Computed values

amorphous SiO2 with 4.1 OH per nm², Cl atom (in a molecule with no bond to the surface; bonded to Si; accepting 2 H bonds from O) of intact adsorbed SiMe3Cl, coverage 0.69 per nm² / r2SCAN+rVV10 (remark: one small patch, and a learned potential made the glass; the surface is metastable, as it has a lower form) / d_Cl-Si: 2.15 angstrom / min. accepted H-bond length (H···A, donor O): 2.22 angstrom / height above the topmost non-hydrogen atom of the adsorbate-free surface: -0.7 angstrom